Crystal	Case	Method	Remark	Result
interstitial molecular N₂ in amorphous indium zinc oxide (In:Zn = 1:3)	mean of void-adjacent sites	HSE	a learned potential made the glass; not checked against measurements; a lower hop is often missed; one hop doesn't show how mobile it is; the sites that gave a value needn't be typical	minimum energy barrier for one N₂ hop to another site at charge 0 1.46 eV
interstitial Cl in amorphous Ga-Zn oxide (Ga:Zn = 2:1)	mean over sites	HSE06 (relaxed in HSE06)	a learned potential made the glass; not checked against measurements; a lower hop is often missed; one hop doesn't show how mobile it is	lowest Em for one Cl hop, q = -1 1.30 eV
fluorine interstitial (F_i) in a-In-Ga-Zn-O with In:Ga:Zn = 3:2:1	site average	r²SCAN	a learned potential made the glass; not checked against measurements; a lower hop is often missed; one hop doesn't show how mobile it is	lowest Em for one F hop, q = -1 0.94 eV
a-In-W-O (In:W = 5:1) containing an H_i defect	site average	HSE06 (relaxed in HSE06)	a learned potential made the glass; not checked against measurements; in r2SCAN it would probably ionise first at some sites	lowest single-hop barrier from metal-bound H to hydroxyl, charge state -1 1.00 eV; lowest single-jump barrier, M–H → M′–H, charge -1 0.66 eV
interstitial molecular H₂ in amorphous In-Ga-Zn-O with In:Ga:Zn of 2:2:1	mean of void-adjacent sites	HSE	a learned potential made the glass; not checked against measurements	minimum energy barrier for one H₂ hop to another site at charge 0 0.62 eV
O vacancy holding one H in amorphous Sn-Zn oxide (Sn:Zn = 1:1)	site average	r²SCAN	a learned potential made the glass; not checked against measurements; only 4 of 12 sites gave a value	lowest single-jump barrier, M–H → M′–H, charge +1 1.08 eV
interstitial F in amorphous Ga-Zn oxide (Ga:Zn = 1:5)	mean over sites	HISS	a learned potential made the glass; not checked against measurements; a lower hop is often missed; one hop doesn't show how mobile it is	lowest Em for one F hop, q = -1 0.84 eV
interstitial F in amorphous In-Ga-Zn oxide (In:Ga:Zn = 1:4:1)	mean over 4 sites with 1 In + 1 Ga around the defect's anion	HSE	a learned potential made the glass; not checked against measurements; a lower hop is often missed; one hop doesn't show how mobile it is	lowest Em for one F hop, q = -1 1.09 eV
fluorine interstitial (F_i) in a-In-Ga-Zn-O with In:Ga:Zn = 4:2:3	site average	r²SCAN	a learned potential made the glass; not checked against measurements; a lower hop is often missed; one hop doesn't show how mobile it is	lowest Em for one F hop, q = -1 1.33 eV
an O vacancy in amorphous In-Si oxide (In:Si = 5:1)	mean over sites	DD-PBE0	a learned potential made the glass; not checked against measurements; in r2SCAN it would probably ionise first at most sites; a larger cell would probably lower r2SCAN's barrier at most sites	lowest single-hop migration barrier of the vacancy in charge state 0 1.44 eV
interstitial molecular N₂ in amorphous indium gallium oxide (In:Ga = 3:1)	mean of void-adjacent sites	DD-PBE0	a learned potential made the glass; not checked against measurements; a lower hop is often missed; one hop doesn't show how mobile it is	minimum energy barrier for one N₂ hop to another site at charge 0 1.83 eV
interstitial H in amorphous In-Ga-Sn-Zn oxide (In:Ga:Sn:Zn = 2:1:1:2)	mean over sites	HISS	a learned potential made the glass; not checked against measurements; only 9 of 18 sites gave a value; in r2SCAN it would probably ionise first at some sites; a larger cell would probably lower r2SCAN's barrier at most sites	lowest single-hop barrier from metal-bound H to hydroxyl, charge state -1 1.34 eV